| compound | symmetry | system | method | volume per atom [Å3/atom] |
|---|---|---|---|---|
| ordered PbS₀.₂Te₀.₈ | No. 139 | uniaxially strained by +3% along [100] | PET-OMAD-S (machine-learned potential) | 32.2 |
| RbAlH4 | I-4m2 | - | MACE-MPA-0 (machine-learned potential) | 17.2 |
| LaYSc₂O₆ | No. 123 | - | PET-OMat-S (machine-learned potential) | 13.3 |
| TlInAsBr | No. 69 | +2% (100) biaxial strain | DFT-PBEsol | 28.6 |
| ordered Ta₀.₇₅Nb₀.₂₅C | No. 65 | uniaxially strained by -1% along [010] | DFT-PBE | 11.2 |
| Ba₃Al₂TiO₈ | No. 8 | +1% (001) biaxial strain | MACE-MPA-0 (machine-learned potential) | 15.8 |
| Si3C | P-4m2 | +1.2% biaxial strain in the (001) plane | GFN1-xTB (tight binding) | 16.2 |
| GeBiSbS₄ | No. 8 | - | rev-vdW-DF2 | 23.9 |